Calculated properties

| formula | symmetry | theory | result |
|---|---|---|---|
| CaNiRuSi2 | I-4m2, tetragonal | HSE06 | frequency of the lowest Γ-point optical mode (negative values denote imaginary frequencies) 196.5 cm^-1 |
| CaYIr2 | P4/mmm, tetragonal | r2SCAN | V/N 19.7 Å3/atom |